According to transition-state theory on ωB97M-V//r2SCAN+rVV10, the reaction O-H* + Hf(NMe2)4 → O-Hf(NMe2)3* + HNMe2 (Hf(NMe2)4 = tetrakis(dimethylamido)hafnium) at a full inhibitor layer of bis(dimethylamino)dimethylsilane (bound by SiMe2(NMe2)2 + H* → SiC4H12N* + C2H7N; 0.7 per nm²) on methylated amorphous SiO2 with 2.8 Si-CH3/nm² and 1.4 OH/nm² (model of SiOCH) (A = 1.45 nm², P = 10 Pa) (remark: not checked against measurements; one patch of a glass that a learned potential made; the slab may have a lower form; with estimated vibrations) has an Arrhenius activation energy for desorption of the gaseous product at 250 °C of 0.76 eV and a log10[k_des(product) (s⁻¹)] at 250 °C of 10.4.